Computed values

YTiPdCu (F-43m, No. 216) / r2SCAN / E_f -0.30 eV atom⁻¹
Ba5Sr3Au4 (Cm, No. 8) / rVV10 (remark: doubtful: it includes the strain energy of another functional's geometry) / E_f -0.56 eV atom⁻¹
HfTiSn2S4Se4 (P1, No. 1) / rVV10 (remark: doubtful: it relaxed to a cell whose proportions differ from the given one's by over 8%) / E_f -0.83 eV atom⁻¹
Cr4Mg (I4/m, No. 87) / LDA (remark: doubtful: it includes the strain energy of another functional's geometry) / E_f 0.35 eV atom⁻¹
HfZrBr8 (P2) / r²SCAN+D3(BJ) / E_f -1.81 eV atom⁻¹
Ti3Ru3IrRh2Al3 (Imm2, No. 44) / HSE06 / E_f -1.26 eV atom⁻¹
MgZn4S3Te2 (I-4m2) / PBEsol / E_f -0.67 eV atom⁻¹
Sn2Si (Imma, No. 74) / LAK (remark: doubtful: it includes the strain energy of another functional's geometry) / E_f 0.19 eV atom⁻¹
PtSnSeS2 (C2/m) / rVV10 / E_f -0.39 eV atom⁻¹
MgPb3SnSe5 (R3m, No. 160) / r²SCAN+SOC (remark: doubtful: it includes the strain energy of another functional's geometry) / E_f -0.68 eV atom⁻¹
TiNiSi (P4/nmm, No. 129) / PBEsol / E_f -0.84 eV atom⁻¹
BaSe2O6 (R3, No. 146) / optPBE-vdW / E_f -1.20 eV atom⁻¹
K4BeBi2 (R-3m, No. 166) / WC / E_f -0.27 eV atom⁻¹
BaTaO3 (Pm-3m, No. 221) / GAM / E_f -2.40 eV atom⁻¹
KAlO3 (P4mm, No. 99) / PBEsol / E_f -1.57 eV atom⁻¹
TaPt2S2Se4 (P3m1, No. 156) / r²SCAN+rVV10 / E_f -0.63 eV atom⁻¹
HfAlC2 (P4/mmm, No. 123) / AM05 / E_f -0.04 eV atom⁻¹
Ca2PtAuP2 (P-6m2, No. 187) / LAK (remark: doubtful: it includes the strain energy of another functional's geometry) / E_f -1.06 eV atom⁻¹
RhPtCuAl (Pmmm, No. 47) / PBEsol / E_f -0.61 eV atom⁻¹
ZnPbSn2Te4 (P2/m, No. 10) / PET-OMAD-S (machine-learned potential) / E_f -0.25 eV atom⁻¹
Al2Cu2S2TeSe (Cm, No. 8) / PBEsol / E_f -0.51 eV atom⁻¹
K3Ga3S3Te2Se (P31m, No. 157) / HSE06+D3(BJ) / E_f -0.17 eV atom⁻¹
Ba2Zn4AlGaPb2 (Amm2, No. 38) / AM05 (remark: doubtful: it includes the strain energy of another functional's geometry) / E_f -0.22 eV atom⁻¹
TiCrRu5Ir (Amm2, No. 38) / HSE06 / E_f -0.01 eV atom⁻¹